Compound & Space group & System & Functional & Remark & Ionization potential [eV] \\
\hline
ordered MgTe$_{0.8}$Se$_{0.2}$ & P3m1 & (10$\bar{1}$0)-oriented surface, top layer Mg$_{5}$Te$_{3}$Se$_{2}$, then Mg$_{5}$Te$_{5}$, from the bulk band edges & r2SCAN+rVV10 & - & 5.90 \\
AgAlSeTe & I2$_{1}$2$_{1}$2$_{1}$ & (110)-oriented surface, top layer AgAlTe$_{2}$, then Se, from the bulk band edges & HSE & - & 6.06 \\
layered LiRhO2 & R-3m & (10-14) surface, ending in LiRhO2 over LiRhO2, from the bulk band edges & r²SCAN & - & 4.47 \\
GdLuO$_{3}$ & Pnma & (110)-oriented surface, top layer Gd (out of GdO), then O, O (out of GdO), O, 2 Lu, O, GdO, O, O, GdO and O, from the bulk band edges & r²SCAN & - & 4.25 \\
Ni$_{4}$O$_{8}$Sr & R$\bar{3}$m & (01$\bar{1}$5)-oriented surface, top layer 2 O, then 2 Ni, from the bulk band edges & r2SCAN+U & - & 6.61 \\
GaMg$_{2}$N$_{4}$P & Pmn2$_{1}$ & (110)-oriented surface, top layer Ga, then N, from the bulk band edges & HSE & - & 5.02 \\
VS (vanadium(II) sulfide) & Cmcm & (100)-oriented surface, top layer S, then V, from the bulk band edges & r²SCAN & - & 4.92 \\
CrF$_{4}$Mn & P2$_{1}$/c & (001)-oriented surface, top layer F, then F and MnCr, from the bulk band edges & r2SCAN+U & - & 4.94 \\
ordered In$_{0.5}$Al$_{0.5}$Sb & P$\bar{4}$m2 & (112)-oriented surface, top layer InAlSb$_{2}$, then InAlSb$_{2}$, from the bulk band edges & HSE & - & 4.97 \\
chalcopyrite GaAs$_{0.5}$P$_{0.5}$ & I$\bar{4}$2d & (110)-oriented surface, top layer Ga$_{2}$AsP, then Ga$_{2}$AsP, from the bulk band edges & HSE & - & 5.50 \\
orthorhombic caesium calcium iodide & - & (010)-oriented surface, top layer CsI, then I, from the bulk band edges & HSE & - & 5.93 \\
ordered Ga$_{1.75}$Al$_{0.25}$O$_{3}$ & P$\bar{1}$ & (001)-oriented surface, top layer O, then 2 Ga, O and O, from the bulk band edges & HSE & - & 8.24 \\
MgCd2S3 & Cmc21 & (310) surface, ending in MgCd2S3 over MgCd2S3, from the bulk band edges & HSE & - & 6.97 \\
ZnB2O4(110) surface & C2/c & outermost layer O, subsurface B, from the bulk band edges & r²SCAN & - & 7.79 \\
As$_{2}$Ru$_{3}$Ti$_{2}$ & R3m & (01$\bar{1}$2)-oriented surface, top layer As, then As and 2 Ru, from the bulk band edges & HSE & - & 5.13 \\
CaZr(AsO4)2 & I-4m2 & (332) surface, ending in O over O and 2 O, from the bulk band edges & r²SCAN & - & 7.46 \\
Cs$_{2}$LiO$_{4}$V & Cmc2$_{1}$ & (041)-oriented surface, top layer Cs, then CsO, O and V, from the bulk band edges & r²SCAN & - & 4.24 \\
α-NaFeO2-type HfN$_{2}$Sr & R$\bar{3}$m & (10$\bar{1}$1)-oriented surface, top layer a half-occupied layer of Sr, then N, from the bulk band edges & HSE & The ionisation energy lies outside the usual range, so it may be wrong & 2.04 \\
ordered CuAlTe$_{0.5}$S$_{1.5}$ & C2 & (11$\bar{1}$)-oriented surface, top layer CuAlTeS, then Cu, from the bulk band edges & r²SCAN & - & 5.52 \\
KPrS$_{4}$Si & P2$_{1}$ & (10$\bar{1}$)-oriented surface, top layer Pr, then S, from the bulk band edges & r2SCAN+rVV10 & 4f levels left out & 5.30 \\
AlFO$_{4}$Sr$_{3}$ & I4/mcm & (100)-oriented surface, top layer Sr, then 2 O, from the bulk band edges & HSE & - & 4.93 \\
SSe$_{2}$Sr$_{3}$ & Immm & (001)-oriented surface, top layer a half-occupied layer of SrS, then Sr, from the bulk band edges & r2SCAN+rVV10 & - & 4.58 \\
La2HfVN5 & Cmc21 & (100) surface, ending in La2HfVN5 over La2HfVN5, from the bulk band edges & r²SCAN & - & 3.57 \\
Rb3Er(PO4)2 & P-3m1 & (01-11) face, a half layer of Rb termination above O, from the bulk band edges & HSE & 4f levels left out & 5.96 \\